First-principles data

Within r²SCAN, a neutral Al vacancy (next to 9 Al, 2 La and 1 Pd) in LaPdAl11 in P-1 (26-atom cell) is found to have an electronic density of states near the Fermi level (within about 0.4 eV) of 0.410 states/eV per atom. Within r²SCAN, Zn substituting for Hg in Pd5HgP in P4/mmm (1 in 4) is found to have an electronic density of states near the Fermi level (within about 0.4 eV) of 0.386 states/eV per atom.